At the GGA-PBEsol level, Cu substituting for Ru (site 2 of 3) in La2Ru3CoGa4 in C222 (1 in 9) (remark: doubtful: the average over energy may be far from the value at the Fermi level itself, and can even change the other way) shows a N(E) within ~0.4 eV of EF of 0.617 states/eV per atom.

According to GGA-PBEsol, a (100) slab of Zr-Mn-Pt compound ZrMnPt2 (ca. 8 Å thick, outermost manganese exchanged for titanium) (remark: doubtful) has a mean nearest-neighbor separation of 2.681 Å, a thickness d from the bottommost to the topmost atom of 5.970 Å and a dNN between a substituted site and the rest of the film of 2.655 Å.

According to GGA-PBEsol, a neutral Y vacancy (site 2 of 2) in CaY2ZrP4 in P2/m (32-atom cell) has a N(E) within ~0.4 eV of EF of 0.388 states/eV per atom.

At the DFT-LDA level, the indium aluminum nitride InAl2N3 in Imm2 shows a calculated max. energy gap near EF of 1.775 eV and a calculated energy gap between occupied and unoccupied states of 1.775 eV.